r2SCAN gives the point defect Rh_Pt in tetragonal PtNi₃CuAl₃ (space group P4mm, tetragonal) (substitution level 1/4) a substitution energy E_sub of 0.10 eV. r2SCAN predicts that the (1 1 0) face of tetragonal Mg₄Sc₃Ag (space group P4/mmm, tetragonal) (film 9.8 angstroms in thickness) has a calculated bandgap of 0.00 eV. SevenNet-l3i5 (machine-learned potential) predicts that Mg2Zn3Al2 (space group C2/m) (remark: doubtful: it relaxed to a cell whose proportions differ from the given one's by over 8%) has a formation energy per atom of -0.03 eV/atom. PBEsol gives tetragonal LaRuNiGa₂ (space group P4/nmm, tetragonal) a formation energy per atom of -0.49 eV/atom. r2SCAN predicts that the point defect Pb_Ag in monoclinic CsAgTeS₃ (space group P2₁/c, monoclinic) (substitution level 1/4) (remark: doubtful) has a substitution energy E_sub of 0.57 eV. HISS predicts that the (111) surface of NbW (space group Fd-3m) (18.5 Å film) has a calculated bandgap of 0.00 eV. r²SCAN+rVV10+SOC gives a neutral Pd-on-Si antisite (next to 3 Hf and 6 Pd) in HfPdSi (space group P31m) (27-atom cell, from the pure elements) a formation energy E_f of 1.00 eV. r2SCAN predicts that the point defect Zn_Si (10-fold site) in tetragonal W₃Si₄ (space group I4/mmm, tetragonal) (doped with 2.78% zinc) has a D(E) averaged from about 0.4 eV below to about 0.4 eV above E_F of 0.225 states/eV per atom. r²SCAN+rVV10 predicts that the point defect In_Ga (site 4 of 7) in trigonal ordered Ga₀.₈₇₅Al₀.₁₂₅Se₀.₆₂₅S₀.₃₇₅ (space group P3m1, trigonal) (substitution level 1/21) has a substitution energy E_sub of 0.11 eV. r²SCAN+SOC predicts that the point defect Cd_In (site 3 of 5) in triclinic In₅GaP₂Sb₄ (space group P1, triclinic) (substitution level 1/10) (remark: doubtful: it includes the strain energy of another functional's geometry) has a substitution energy E_sub of 0.63 eV. PBEsol gives Pt5Zn2Al (space group Pbam) (remark: without LO-TO splitting) a highest phonon wavenumber at q = 0 (without LO–TO splitting) of 338 cm^-1. r2SCAN gives the (1 1 0) face of tetragonal TaPd₅Zn₄ (space group P4/mmm, tetragonal) (film 6.0 angstroms in thickness) a workfunction of 4.45 eV.